We ran r2SCAN+rVV10 on Al₄CdSb₄S [#160] (evaluated at temperature T = 300 K) and found that its frequency below which heat is carried (50%) is 52 cm-1 and its frequency below which heat is carried (90%) is 92 cm-1.
We ran r2SCAN+U on MnMgCa₃O₆ [#167] and found that its rms displacement at 298 K (O, c) is 0.072 Å and its rms displacement at 298 K (O, perpendicular to c) is 0.080 Å.